First-principles data

1. Li2CdGeO4 in Pmn21: r2SCAN, for one domain at 0 K abs(d_33) 11.8 pC/N
2. AgMgGaSe3 in #122: r2SCAN+rVV10, for one domain at 0 K abs(d_33) 0.0 pC/N
3. CrZrSbO6 in #102: r2SCAN+U, for one domain at 0 K abs(d_33) 1.3 pC/N
4. La3Cu3Bi4 in #220: r2SCAN, for one domain at 0 K abs(d_33) 0.0 pC/N
5. zinc selenide (ZnSe): r2SCAN, for one domain at 0 K abs(d_33) 0.0 pC/N
6. defect chalcopyrite manganese gallium selenide: r2SCAN, for one domain at 0 K abs(d_33) 0.0 pC/N
7. AgMg2GaTe4 in #121: r2SCAN+rVV10, for one domain at 0 K abs(d_33) 0.0 pC/N
8. Na2CdSiO4 in #121: r2SCAN, for one domain at 0 K abs(d_33) 0.0 pC/N